Simulation summary

sapphire (Al2O3), N-H pair (N_O–H_i), charge +1, spin 1/2, about C1 symmetry, nucleus: O with 4 Al at 1.86 to 1.99 Å, 2.74 Å from the atom with the most spin
functional: HSE06
PAW-sphere p spin population of the atom: 0.037 electrons

alpha-quartz SiO2 in P3221, As on Si's site next to B on Si's site, charge -1, spin 1/2, about C1 symmetry, nucleus: O with 1 B at 1.49 Å and 1 As at 1.77 Å, 1.77 Å from the atom with the most spin
functional: HSE06
remark: this charge is never the stable one
PAW-sphere p spin population of the atom: 0.249 electrons

baddeleyite-type HfO2, Cr dopant on a Hf site, charge +2, spin 1, about C1 symmetry, nucleus: O with 3 Hf at 2.05 to 2.14 Å, 5.23 Å from the atom with the most spin
functional: HSE06
remark: a lower, rearranged state exists
PAW-sphere p spin population of the atom: 0.079 electrons

β-Si3N4 in P63/m, No. 176, P dopant on a Si site, charge -2, spin 1/2, about C1 symmetry, nucleus: N with 2 Si at 1.73 Å and 1 P at 1.76 Å, 1.76 Å from the atom with the most spin
functional: HSE06
remark: this charge is never the stable one
PAW-sphere p spin population of the atom: 0.025 electrons